First-principles data

At the LAK on r2SCAN geometries level, an O atom (bonded to 1 In, 1 Ga and 1 Zn; 3.65 Å from the defect) at interstitial H (charge -1; as H on metal; nearest metals Ga at 1.7 Å, Zn at 1.7 Å, Zn at 2.8 Å, Ga at 3.1 Å and Zn at 3.2 Å) in InGaZnO4 in the amorphous state (remark: such values missed their lab check; a learned potential made the glass; usually not the lowest form at this charge; the sign means little, as η is near 1) shows a quadrupole coupling C_Q of ¹⁷O of -4.30 MHz.